According to rev-vdW-DF2//r²SCAN+rVV10, the reaction O-InMe2* + N2O → O-InMe(OMe)* + N2 (oxidant's insertion; following O-H* + InMe3 → O-InMe2* + CH4; the grafted In is bonded to one O and one OH of the surface) on α-cristobalite SiO2(101) slab with 4.9 single Si–OH groups per square nanometer of surface (1.63 nm² cell) (remark: not checked against measurements) has an E_ads before reaction (negative = bound) of -0.21 eV, an energy of reaction ΔE_r (reactants and products both separated) of -2.45 eV, an energy change on going from infinitely separated reactants to surface-bound products, before any desorb of -2.60 eV and a desorption energy of the gas-phase product of 0.15 eV.

According to HSE06-D3(BJ)//r²SCAN+rVV10 with a CCSD(T) cluster correction, the reaction Si-H* + BCl3 → Si-Cl* + BHCl2 (ligand's swap with surface hydrogen) on (2×1) dimer reconstruction of silicon (100) bearing one chemisorbed hydrogen atom on each dimer atom (1.18 nm² cell) (remark: not checked against measurements) has an E_ads before reaction (negative = bound) of -0.33 eV, an energy of reaction ΔE_r (reactants and products both separated) of -0.26 eV, an energy change on going from infinitely separated reactants to surface-bound products, before any desorb of -0.40 eV and a desorption energy of the gas-phase product of 0.14 eV.

At the RPBE//r²SCAN+rVV10 level, the reaction MeOH → OMe* + H* (dissociative adsorption) on unpassivated Ge(100) p(2×2) surface with buckled dimers (1.28 nm² cell) (remark: not checked against measurements) shows a reactant adsorption energy (negative if bound) of -0.13 eV, a product energy referenced to the separated reactants of -0.37 eV and a ΔE_rxn from the separated reactants to the product, at the most favourable site found of -0.60 eV.

According to r²SCAN+rVV10, the reaction N-H* + Ti(OMe)4 → N-Ti(OMe)3* + MeOH (first ligand exchange) on β-phase Si3N4(0001) at coverages of 6.0 NH2 nm⁻² and 6.0 NH nm⁻² (1.50 nm² cell) (remark: not checked against measurements) has an E_ads before reaction (negative = bound) of -0.98 eV, an energy of reaction ΔE_r (reactants and products both separated) of 0.09 eV, an energy change on going from infinitely separated reactants to surface-bound products, before any desorb of -0.50 eV and a desorption energy of the gas-phase product of 0.59 eV.